Q: What does DFT (PBEsol) give for Sc2InN3 (P-3m1) (under 4.5 GPa)?
A: The hole eff. mass (directional harmonic avg.) is 0.404 m0.

Q: What does GLLB-SC give for PbCdTe2 (P3m1) (remark: doubtful)?
A: The hole eff. mass (directional harmonic avg.) is 0.519 m0.

Task: estimate the r2SCAN+rVV10 result for RuO4 (C2/c) (under 4 GPa).
Answer: hole eff. mass (directional harmonic avg.) 1.674 m0

Task: estimate the DFT (LDA) result for HgZn2S3 (P3m1) (biaxially strained by +1% in the (0001) plane, cell otherwise fixed).
Answer: hole eff. mass (directional harmonic avg.) 0.289 m0

Task: estimate the DFT (PBE) result for K4NaAgCl6 (Cmmm) (remark: doubtful).
Answer: hole eff. mass (directional harmonic avg.) 1.905 m0

Task: estimate the revPBE+D3(BJ) result for ordered GaP0.75As0.25 (Cm) (+1.5% uniaxial strain parallel to [010]).
Answer: hole eff. mass (directional harmonic avg.) 0.191 m0

Task: estimate the DFT (PBEsol) result for t-LaNbO4 ((001) biaxial strain, ε = +2%) (remark: doubtful).
Answer: hole eff. mass (directional harmonic avg.) 2.165 m0

Q: What does PBEsol+U give for Pb2TiSnO6 (Amm2) (+2.25% shear strain between [001] and [010]) (remark: doubtful)?
A: The hole eff. mass (directional harmonic avg.) is 0.716 m0.

Task: estimate the DFT (PBEsol) result for marcasite-type RuP2 (+3% uniaxial strain parallel to [100]) (remark: doubtful: the gap is so narrow that the bands may be inverted).
Answer: hole eff. mass (directional harmonic avg.) 0.243 m0

Q: What does PBE+D3(BJ) give for NaBH8O7 (P-1) (remark: doubtful)?
A: The hole eff. mass (directional harmonic avg.) is 9.335 m0.

Q: What does DFT (PBEsol) give for petedunnite (CaZnSi2O6) (C2/c) (+1.5% shear strain between [100] and [010])?
A: The hole eff. mass (directional harmonic avg.) is 2.448 m0, the strain energy is 0.403 meV/atom and the shear stress is 0.773 GPa.

Task: estimate the DFT (PBE) result for Rb2N2O3Se2S (Pm) ((001) biaxial strain, ε = +1.6%) (remark: doubtful).
Answer: hole eff. mass (directional harmonic avg.) 3.437 m0

Q: What does DFT (PBEsol) give for Rb2PtC2 (P-3m1) (on the lattice of K2PtC2) (remark: doubtful)?
A: The hole eff. mass (directional harmonic avg.) is 0.327 m0.

Q: What does DFT (PBE) give for ordered Ga0.8Al0.2P (Imm2) ((001) biaxial strain, ε = -2.4%)?
A: The hole eff. mass (directional harmonic avg.) is 0.236 m0, the strain energy is 10.72 meV/atom and the mean in-plane stress (negative in compression) is -3.439 GPa.

Task: estimate the RPBE result for ordered AlP0.75As0.25 (R3m).
Answer: hole eff. mass (directional harmonic avg.) 0.350 m0

Task: estimate the DFT (PBEsol) result for ordered AlP0.8As0.2 (Imm2) (-2% uniaxial strain parallel to [100]).
Answer: hole eff. mass (directional harmonic avg.) 0.416 m0, strain energy 3.278 meV/atom and σ (uniaxial, tension positive) -2.487 GPa

Q: What does DFT (PBE) give for ordered Sn0.25Si0.75O2 (C2/m)?
A: The hole eff. mass (directional harmonic avg.) is 1.341 m0.

Q: What does DFT (PBEsol) give for Sc3In2AlN6 (P3m1) ((0001) biaxial strain, ε = -0.75%)?
A: The hole eff. mass (directional harmonic avg.) is 0.537 m0, the strain energy is 2.006 meV/atom and the mean in-plane stress (negative in compression) is -3.657 GPa.

Q: What does DFT (r2SCAN) give for Al2AsBi (P-4m2)?
A: The hole eff. mass (directional harmonic avg.) is 0.129 m0, the arithmetic mean of the Voigt and Reuss shear moduli is 33.93 GPa, the polycrystalline Young's modulus (Hill) is 85.14 GPa, the c11 is 110.8 GPa and the c12 is 20.99 GPa.

Task: estimate the DFT (r2SCAN) result for BaB2ZrO6 (R-3) (+2% biaxial strain in the (0001) plane) (remark: doubtful).
Answer: hole eff. mass (directional harmonic avg.) 2.268 m0

Task: estimate the AM05 result for vacancy-ordered double perovskite Rb2SnCl6 (-3% uniaxial strain parallel to [110]) (remark: doubtful).
Answer: hole eff. mass (directional harmonic avg.) 1.544 m0

Q: What does DFT (PBE) give for ZnSnO3 (R3c) (+1.5% uniaxial strain parallel to [0001]) (remark: doubtful)?
A: The hole eff. mass (directional harmonic avg.) is 2.141 m0.

Task: estimate the DFT (PBEsol) result for InGaAlP3 (P3m1) ((0001) biaxial strain, ε = +1%).
Answer: hole eff. mass (directional harmonic avg.) 0.224 m0, strain energy 2.152 meV/atom and mean in-plane stress (negative in compression) 1.610 GPa

Q: What does PBE+D3(BJ) give for K2ZnSiH8 (P3m1) (remark: doubtful)?
A: The hole eff. mass (directional harmonic avg.) is 1.950 m0.

Task: estimate the DFT (PBE) result for ordered Mg0.4Zn0.6S0.6Se0.4 (R3m).
Answer: hole eff. mass (directional harmonic avg.) 0.433 m0

Task: estimate the DFT (PBEsol) result for ordered Sn0.5Si0.5C (P3m1) (+1.5% uniaxial strain parallel to [1-100]).
Answer: hole eff. mass (directional harmonic avg.) 0.466 m0, strain energy 2.712 meV/atom and σ (uniaxial, tension positive) 4.452 GPa

Q: What does AM05 give for ordered YIn1.5Al0.5N3 (Cm) (lattice fixed to that of Y2Sc3AlN6) (remark: doubtful)?
A: The hole eff. mass (directional harmonic avg.) is 0.295 m0.

Q: What does DFT (PBE) give for Hf2IrAgSn2 (R3m) (+0.8% uniaxial strain parallel to [1-100])?
A: The hole eff. mass (directional harmonic avg.) is 0.407 m0.

Task: estimate the DFT (PBE) result for CdMgAl4O8 (F-43m) (remark: doubtful).
Answer: hole eff. mass (directional harmonic avg.) 1.070 m0

In the lab, SiC (4H, P63mc) shows a hole mass of 1 m_e (300 K).
Q: What does DFT (PBE) give for 15R-SiC (R3m)?
A: The hole eff. mass (directional harmonic avg.) is 0.609 m0.

Q: What does DFT (r2SCAN) give for BaSrMn2O6 (P-6m2) (remark: not the ground state; doubtful)?
A: The hole eff. mass (directional harmonic avg.) is 3.117 m0.

Q: What does DFT (LDA) give for Y3Sc2Ga3N8 (Cm) (on the lattice of Y3Sc2In3N8)?
A: The hole eff. mass (directional harmonic avg.) is 0.483 m0.